With vdW-DF-C09, we obtain for a (101) slab of copper phosphide Cu2P (P4/nmm) (12.2 Å film) a density of states within about 0.2 eV of the Fermi level of 0.305 states/eV per atom.
With HSE06, we obtain for NiAs-type PdTe (10-10) (14.4 Å film) a work function of 4.96 eV.
Calculations on Au_Cd (site 3 of 5) in MgCd5S4Te2 (Cm) (1 in 15) with r²SCAN yield a lattice constant a of 15.98 Å, a lattice constant b of 4.212 Å, a lattice constant c of 10.28 Å, a mean distance from the doped site to its 4 nearest neighbours of 2.688 Å and a change in volume per atom of -0.663 %.
With HSE06, we obtain for the lanthanum palladium zinc germanide LaPdZnGe2 (I-4m2) (remark: doubtful: it includes the strain energy of another functional's geometry) an energy of formation of -0.84 eV/atom.
With r2SCAN0, we obtain for H_O in zircon (ZrSiO4) (1 in 24) a calculated widest gap near the Fermi level of 5.046 eV, a calculated gap between filled and empty levels of 2.168 eV, a net spin moment of the cell of 1 μB and a largest spin moment on one atom of 0.239 μB. In the lab, undoped ZrSiO4 (body-centred tetragonal, I41/amd) shows a band gap of 6.5 eV (approximate experimental value).
With HSE06, we obtain for neutral B_i in zirconium platinum silicide Zr3Pt4Si4 (Immm) (33-atom cell, from the pure elements) (remark: doubtful: it includes the strain energy of another functional's geometry) a defect formation energy of 2.35 eV.
With GGA-PBEsol, we obtain for neutral Sn_Ge (site 1 of 3) in tin germanide SnGe (P-6m2) (36-atom cell, Ge-rich) a defect formation energy of -0.02 eV.
Calculations on Pt_Ta in tantalum sulfide TaS2 (R-3m) (1 in 8) with BEEF-vdW yield a density of states within about 0.4 eV of the Fermi level of 0.484 states/eV per atom.